First-principles data

We ran harmonic transition-state theory on optB88-vdW//rev-vdW-DF2 on the elementary step CH$_3$CHCH* + * → CH$_2$CHCH* + H* on C54-TiSi$_2$(111) with Si termination (remark: the same calculation in rev-vdW-DF2 missed its lab check on barriers) and found that its log10 of the rate constant of the forward reaction in s⁻¹ at 200 °C is -0.2, its log10 of the rate constant of the forward reaction in s⁻¹ at 300 °C is 2.1, its log10 of the rate constant of the forward reaction in s⁻¹ at 400 °C is 3.7 and its log10(k$_{rev}$/s⁻¹) at 300 °C, per site at unit coverages is 3.3. We ran harmonic transition-state theory on r2SCAN+rVV10//rev-vdW-DF2 on Hf(NH$_2$)Cl$_3$(ads) → Hf(NH)Cl$_3$(ads) + H(ads) on HfN(100) with mixed Hf/N termination (remark: the same calculation in rev-vdW-DF2 missed its lab check on barriers; the program warned about an electronic state) and found that its log10 of the rate constant of the forward reaction in s⁻¹ at 200 °C is -0.2, its log10 of the rate constant of the forward reaction in s⁻¹ at 300 °C is 2.1, its log10 of the rate constant of the forward reaction in s⁻¹ at 400 °C is 3.8 and its log10(k$_{rev}$/s⁻¹) at 300 °C, per site at unit coverages is -3.9. When SiCl$_3$F(ads) → SiCl$_3$(ads) + F(ads) on CoSi(100) with mixed Co/Si termination is calculated with harmonic transition-state theory on RPBE//rev-vdW-DF2 (remark: DFT didn't follow the whole path; the reactant is unbound in this method, so this means little), the log10 of the rate constant of the forward reaction in s⁻¹ at 200 °C is 7.6, the log10 of the rate constant of the forward reaction in s⁻¹ at 300 °C is 8.4 and the log10 of the rate constant of the forward reaction in s⁻¹ at 400 °C is 9.0. We ran harmonic transition-state theory on RPBE//rev-vdW-DF2 on the reaction Ru(CH2CHCHCH2)(PhEt)* + O* → Ru(PhEt)* + CH2CHCHCH2O* on Ru(10-15) (PhEt: ethylbenzene) (remark: only an estimate, as no saddle converged) and found that its log10 of the forward rate coefficient in s⁻¹ per surface site at 200 °C, for unit coverages of the reactants is 0.3, its log10 of the forward rate coefficient in s⁻¹ per surface site at 300 °C, for unit coverages of the reactants is 2.4, its log10 of the forward rate coefficient in s⁻¹ per surface site at 400 °C, for unit coverages of the reactants is 3.9 and its log10(k$_{rev}$/s⁻¹) at 300 °C, per site at unit coverages is -2.7. We ran harmonic transition-state theory on rev-vdW-DF2 on the reaction SiClN(CH3)2* → N(CH3)2* + SiCl* on Si-terminated PtSi(011) (axes b < a < c) (remark: this method missed its lab check on barriers) and found that its log10 of the rate constant of the forward reaction in s⁻¹ at 200 °C is 7.6, its log10 of the rate constant of the forward reaction in s⁻¹ at 300 °C is 8.6, its log10 of the rate constant of the forward reaction in s⁻¹ at 400 °C is 9.3 and its log10(k$_{rev}$/s⁻¹) at 300 °C, per site at unit coverages is 6.6. When Mo(C$_6$H$_6$)(CO)$_3$(ads) → Mo(C$_6$H$_6$)(CO)$_2$(ads) + CO(ads) on O-covered Mo(110), initial O coverage 11.4 atoms nm⁻² (A = 1.75 nm²) is calculated with harmonic transition-state theory on RPBE//rev-vdW-DF2 (remark: the layer rearranges into a higher form than its reference, and a lower one may exist; the layer has a lower arrangement that the search missed; the reactant is unbound in this method, so this means little), the log10 of the rate constant of the forward reaction in s⁻¹ at 200 °C is 8.2, the log10 of the rate constant of the forward reaction in s⁻¹ at 300 °C is 9.0 and the log10 of the rate constant of the forward reaction in s⁻¹ at 400 °C is 9.5. When the decomposition of adsorbed Ru(CH$_3$NC(CH$_3$)NCH$_2$) to an adsorbed Ru atom and adsorbed CH$_3$NC(CH$_3$)NCH$_2$ on the Al-terminated (100) surface of RuAl is calculated with harmonic transition-state theory on rev-vdW-DF2 (remark: this method missed its lab check on barriers), the log10 of the rate constant of the forward reaction in s⁻¹ at 200 °C is -1.2, the log10 of the rate constant of the forward reaction in s⁻¹ at 300 °C is 1.4, the log10 of the rate constant of the forward reaction in s⁻¹ at 400 °C is 3.2 and the log10(k$_{rev}$/s⁻¹) at 300 °C, per site at unit coverages is 2.3. When the reaction AlF3* → AlF2* + F* on W(110) is calculated with harmonic transition-state theory on r2SCAN+rVV10//rev-vdW-DF2 (remark: the same calculation in rev-vdW-DF2 missed its lab check on barriers), the log10 of the rate constant of the forward reaction in s⁻¹ at 200 °C is 6.3, the log10 of the rate constant of the forward reaction in s⁻¹ at 300 °C is 7.5, the log10 of the rate constant of the forward reaction in s⁻¹ at 400 °C is 8.2, the log10(k$_{rev}$/s⁻¹) at 300 °C, per site at unit coverages is 11.1 and the log10 of the reaction probability per incident gas molecule at 300 °C is 0.0. When the reaction Ru(EtCp)* → Ru(cyclo[C(CHCH3)CHCHCHCH])* + H* on Ru/Si-terminated CsCl-type RuSi(110) is calculated with harmonic transition-state theory on rev-vdW-DF2 (remark: this method missed its lab check on barriers), the log10 of the rate constant of the forward reaction in s⁻¹ at 200 °C is 2.7, the log10 of the rate constant of the forward reaction in s⁻¹ at 300 °C is 4.5, the log10 of the rate constant of the forward reaction in s⁻¹ at 400 °C is 5.7 and the log10(k$_{rev}$/s⁻¹) at 300 °C, per site at unit coverages is 8.5. When O elimination from cyclo[CH(O)CH$_2$CH$_2$CHCHCH]* on Rh(111) to give chd* + O* (chd: 1,3-cyclohexadiene) is calculated with harmonic transition-state theory on rev-vdW-DF2 (remark: this method missed its lab check on barriers), the log10 of the rate constant of the forward reaction in s⁻¹ at 200 °C is 6.5, the log10 of the rate constant of the forward reaction in s⁻¹ at 300 °C is 7.7, the log10 of the rate constant of the forward reaction in s⁻¹ at 400 °C is 8.6 and the log10(k$_{rev}$/s⁻¹) at 300 °C, per site at unit coverages is 2.9. We ran harmonic transition-state theory on rev-vdW-DF2 on the reaction Co(Me-amd)2* → Co(CH3NC(CH3)NCH2)(Me-amd)* + H* on Al/Co-terminated CoAl(110) (Me-amd: N,N'-dimethylacetamidinate) (remark: this method missed its lab check on barriers) and found that its log10 of the rate constant of the forward reaction in s⁻¹ at 200 °C is 8.0, its log10 of the rate constant of the forward reaction in s⁻¹ at 300 °C is 8.8, its log10 of the rate constant of the forward reaction in s⁻¹ at 400 °C is 9.3, its log10(k$_{rev}$/s⁻¹) at 300 °C, per site at unit coverages is 3.5 and its log10 of the reaction probability per incident gas molecule at 300 °C is 0.0. When *AlCl₃ + *CuCl → *AlCl₄ + *Cu on Al-terminated θ-phase CuAl₂(001) is calculated with harmonic transition-state theory on RPBE//rev-vdW-DF2 (remark: the surface itself rearranges), the log10 of the forward rate coefficient in s⁻¹ per surface site at 200 °C, for unit coverages of the reactants is 4.0, the log10 of the forward rate coefficient in s⁻¹ per surface site at 300 °C, for unit coverages of the reactants is 5.5, the log10 of the forward rate coefficient in s⁻¹ per surface site at 400 °C, for unit coverages of the reactants is 6.5 and the log10(k$_{rev}$/s⁻¹) at 300 °C, per site at unit coverages is 8.5. We ran harmonic transition-state theory on r2SCAN+rVV10//rev-vdW-DF2 on the reaction C6H6* → CHCHCHCHCHCH* on Al-terminated γ-TiAl(110) (remark: the same calculation in rev-vdW-DF2 missed its lab check on barriers; the slab's lower magnetic state isn't used) and found that its log10 of the rate constant of the forward reaction in s⁻¹ at 200 °C is -1.4, its log10 of the rate constant of the forward reaction in s⁻¹ at 300 °C is 0.6, its log10 of the rate constant of the forward reaction in s⁻¹ at 400 °C is 2.1, its decadic logarithm of the backward rate coefficient in s⁻¹ at 300 °C is 3.8 and its log10 of the reaction probability per incident gas molecule at 300 °C is -10.4. We ran harmonic transition-state theory on r2SCAN+rVV10//rev-vdW-DF2 on the reaction Mo(OH)* + H* → Mo* + H$_2$O* on Si-terminated Mo$_3$Si(110) (remark: the same calculation in rev-vdW-DF2 missed its lab check on barriers; the saddle is only one stage's, and another may be higher; DFT didn't follow the whole path) and found that its log10 of the forward rate coefficient in s⁻¹ per surface site at 200 °C, for unit coverages of the reactants is -6.9, its log10 of the forward rate coefficient in s⁻¹ per surface site at 300 °C, for unit coverages of the reactants is -3.5, its log10 of the forward rate coefficient in s⁻¹ per surface site at 400 °C, for unit coverages of the reactants is -1.1 and its log10(k$_{rev}$/s⁻¹) at 300 °C, per site at unit coverages is 5.2. When the reaction Ir(EtCp)(cod)* → Ir(cyclo[CH2CH2CHCHCH2CHCHCH])(EtCp)* + H* on Al/Ir-terminated IrAl(110) precovered with 4.5 Al per nm² (1.79 nm² cell, cod: 1,5-cyclooctadiene) is calculated with harmonic transition-state theory on optB88-vdW//rev-vdW-DF2 (remark: the same calculation in rev-vdW-DF2 missed its lab check on clean surfaces' barriers; may be too fast, as any rise to the separated fragments isn't counted), the log10 of the rate constant of the forward reaction in s⁻¹ at 200 °C is 4.9, the log10 of the rate constant of the forward reaction in s⁻¹ at 300 °C is 6.3, the log10 of the rate constant of the forward reaction in s⁻¹ at 400 °C is 7.4 and the log10 of the reaction probability per incident gas molecule at 300 °C is 0.0. When the reaction NiCp(NO)* → Ni(Cp)* + NO* on Si-terminated NiSi2(111) is calculated with harmonic transition-state theory on r2SCAN+rVV10//rev-vdW-DF2 (remark: the same calculation in rev-vdW-DF2 missed its lab check on barriers), the log10 of the rate constant of the forward reaction in s⁻¹ at 200 °C is 8.0, the log10 of the rate constant of the forward reaction in s⁻¹ at 300 °C is 9.0, the log10 of the rate constant of the forward reaction in s⁻¹ at 400 °C is 9.6 and the log10 of the reaction probability per incident gas molecule at 300 °C is 0.0.